r2SCAN predicts that Hg1 Mg3 Se1 Te3 (Pm, no. 6) has an average distance between Te and its 4 nearest neighbours of 2.794 Å and an average distance between Se and its 4 nearest neighbours of 2.664 Å. HISS predicts that C1 Ta1 Ti3 (Pm-3m, no. 221) has a mean atomic volume of 14.8 Å³/atom. PET-OMAD-S (machine-learned potential) gives In8 P5 Sb3 (Pm, no. 6) a bulk modulus of 53 GPa. r2SCAN predicts that CoCuIn3 (P3m1) (+2% biaxial strain in the (11-20) plane) has a lattice constant a of 4.477 Å, a cell length c of 5.431 Å, a volumetric mass density of 8.384 g/cc, a mean nearest-neighbour (NN) spacing of 2.649 Å, a shortest Cu nearest-neighbour distance of 2.682 Å and a longest center-to-vertex distance in the Cu coordination polyhedron of 3.050 Å. PBEsol predicts that ZrHfSn (P4/nmm) has an electron-phonon resistivity at 300 K of 42.0 μΩ·cm. r2SCAN predicts that Ni3Al2Si (P4/mmm) has a density of electronic states g(E) within roughly 0.2 eV on either side of the Fermi level of 0.321 states/eV per atom. LDA gives NiAs-type TiS (-1.6% biaxial strain in the (10-10) plane) an average Fermi velocity of 2.914 10⁵ m/s, an energy difference ΔE with respect to the unstrained lattice of 6.832 meV atom⁻¹ and a direction-averaged in-plane stress σ_ip (positive for tension) of -5.125 GPa. rVV10 gives Ag1 O3 Se1 (P-1, no. 2) a ΔE_f of -0.53 eV/atom.